Simulation summary

At the r2SCAN level, SrPdVO5 [#2] shows a heat of formation of -2.2 eV/atom.
According to r2SCAN, Pd12Cu6Sb [#148] has an atomic volume of 14 Å³/atom.
According to r2SCAN+U, MgMnF4 [#14] has a Néel point of 21 K, a MFA critical temperature Tc of 36 K, a Weiss temperature of -35 K, a magnon bandwidth W of 3.8 meV, a maximum magnon velocity of 1.6 km/s and a spin-wave velocity along the slowest direction of 0.54 km/s.
At the r2SCAN+rVV10 level, Na3ErBr6 [#5] shows a heat of formation of -1.9 eV/atom.
According to r2SCAN, Sr13Y6F43 [#146] has an electron effective mass mn* (density of states) of 0.61 mₑ, a conduction band effective density of states Nc at 300 K of 1.2e+19 per cm³, a separation between the lowest conduction band and the next one of the same spin of 0.87 eV, a separation between the spin-up and spin-down conduction band minima of 0.70 eV, a hole effective mass mp* of 21 mₑ and a hole density-of-states effective mass of 6.1 mₑ.
According to r2SCAN+rVV10 shifted to the HSE06 gap, Cs3PCl7 [#127] has a no(589 nm) of 1.92 and a n (E ∥ c, λ = 589 nm) of 1.86.
According to r2SCAN, NaTl2PuF6 [C2/m] has an electron effective mass at 4° from the normal to the bc plane of 0.34 mₑ, a me* at 4° from c of 0.75 mₑ and a conduction-band effective mass along b of 0.77 mₑ.
According to r2SCAN, Ra2AmF8 [C2/m] has a magnitude of the spin contribution to the americium magnetic moment in the presence of SOC of 4.34 μB and a total spin moment M_spin with spin–orbit coupling (SOC) of 4.84 μB per formula unit.